Computed values

At the rev-vdW-DF2 level, CaSn3O4 (Cm) (at 2 GPa) shows an electron band mass of 0.45 m₀.